Calculated properties

| formula | space group | functional | result |
|---|---|---|---|
| tetragonal Sc2ZrAlN | P4/mmm, No. 123 | r2SCAN | Sc 3d orbital occupancy per atom 1.8; Sc 3d-band center vs. EF (occupied states) -2.32 eV; Zr 4d orbital occupancy per atom 2.9; Zr 4d-band center vs. EF (occupied states) -2.38 eV; Al 3p orbital occupancy per atom 2.6; Al 3p-band center vs. EF (occupied states) -2.22 eV |
| cubic MnCoRhZn | F-43m, No. 216 | r2SCAN | Mn 3d orbital occupancy per atom 5.6; Mn 3d-band center vs. EF (occupied states) -2.60 eV; Co 3d orbital occupancy per atom 7.9; Co 3d-band center vs. EF (occupied states) -1.85 eV; Rh 4d orbital occupancy per atom 8.6; Rh 4d-band center vs. EF (occupied states) -2.59 eV |